Calculated properties

formula, system, method, remark, result
otherwise H-saturated Si(001)-2×1 with in-plane strain ε∥ = −3.0%, "reaction Cl* + H* → HCl(g) (recombinative desorption) with one atom from each of two neighbouring top atoms that aren't dimerised (SiH-Cl and SiH-H), 2.22 nm² cell", r2SCAN+rVV10, -, zero-point correction to the activation barrier -0.09 eV; zero-point correction to the reaction energy (to the separated products) -0.07 eV
OH-covered amorphous SiO2 (4.1 nm⁻²), "etch step (*O)SiF3 + HCl(g) → *OH + SiClF3(g) (HCl breaking the last Si-O back bond; once the site has reacted with 1 HF), at a site where one Si atom starts bonded to F at 1.56, F at 1.57, F at 1.57, O at 1.59 Å, 1.45 nm² cell", r2SCAN+rVV10, "one patch of a glass that a learned potential made; one site of one small amorphous model; the surface is metastable, as it has a lower form", zero-point correction to the activation barrier (from the adsorbed state) 0.00 eV; zero-point correction to the transition-state energy (relative to the separated reactants) 0.06 eV; zero-point correction to the adsorption energy before reaction 0.06 eV; zero-point correction to the reaction energy (from the separated reactants to the separated products) 0.10 eV
"Cl-covered Si(001)-(2×1) with rebonded SB step edges, apart from the reacting sites", "reaction Br* + H* → HBr(g) (recombinative desorption) at two neighbouring rebonded atoms at a step's foot (Si-Br and Ge-H), 4.73 nm² cell", r2SCAN+rVV10, the saddle may be that of another motion, zero-point correction to the activation barrier -0.05 eV